D024 HfPt3 (space group P63/mmc), r2SCAN structure
functional: DFT (r2SCAN)
⟨vF⟩: 6.09 ×10⁵ m/s

Mo(CO)6 adsorbed on AlN(0001), with NH2 on three in four of the top Al atoms and NH3 on the rest, coverage 1.00 per nm², intact
functional: r²SCAN+rVV10
remark: the slab has an unscreened polarization field
deformation energy of the substrate: 0.01 eV
E_def(adsorbate): 0.01 eV
interaction energy of the deformed adsorbate and surface: -0.47 eV
nonlocal correlation contribution to the adsorption energy (dispersion): -0.34 eV